Calculated properties

formula, system, theory, remark, result
amorphous InGaZnO4 of low density (4.75 g/cm³), "O atom (bonded to 1 Ga and 2 Zn at 1.82 to 1.98 Å), defect-free, quenched sample 3", r2SCAN, "such values missed their lab check; a learned potential made the glass; the sign means little, as η is near 1", NQCC C_Q for ¹⁷O -3.74 MHz; ηQ 0.93
"amorphous mixed oxide of indium, gallium and zinc in the atomic proportions 1:1:2", "O atom (bonded to 1 Ga and 2 Zn; 2.59 Å from the defect) at interstitial H (charge -1; as H on metal; nearest metals Ga at 1.6 Å, Ga at 2.4 Å, In at 2.4 Å, Zn at 2.5 Å and Zn at 3.2 Å)", LAK on r²SCAN geometries, such values missed their lab check; a learned potential made the glass; usually not the lowest form at this charge, NQCC C_Q for ¹⁷O 3.50 MHz
amorphous In-Ga-Zn oxide (In:Ga:Zn = 2:1:1), "O atom (neighbours Ga at 1.85 Å (which has 4 O), In at 2.14 Å (5 O), In at 2.16 Å (4 O), In at 2.62 Å (6 O); 2.67 Å from the defect) at interstitial H (charge -1; as H on metal; nearest metals In at 1.9 Å, In at 1.9 Å, In at 2.9 Å, Zn at 3.3 Å and Ga at 3.4 Å)", r2SCAN, such values missed their lab check; a learned potential made the glass; usually not the lowest form at this charge, NQCC C_Q for ¹⁷O 3.99 MHz; ηQ 0.49
"amorphous mixed oxide of indium, gallium and zinc in the atomic proportions 10:1:1", "O atom (bonded to 2 In and 1 Zn; 3.39 Å from the defect) at an O vacancy (charge 0; the missing O was bonded to 2 In and 1 Ga; nearest metals In at 1.7 Å, In at 1.8 Å, Ga at 2.2 Å, In at 3.6 Å and Zn at 3.8 Å)", HSE06 on r²SCAN geometries, such values missed their lab check; a learned potential made the glass; it may ionize in a larger cell, NQCC C_Q for ¹⁷O 5.75 MHz